an O vacancy with added 2 F near the interface of amorphous Al2O3 on amorphous SiO2, 1.2 Å into the amorphous Al2O3 from interface 1 by DFT (r2SCAN) (remark: one site in one model; a nearby site is lower; a lower state of another sort isn't counted; includes a wider rearrangement of the stack; a lower structure may be missing; not checked against measurements) => E_b (positive = bound) vs. 2 isolated interstitial F atoms 5.1 Å into a-Al2O3, E_F at the VBM of a-Al2O3 3.00 eV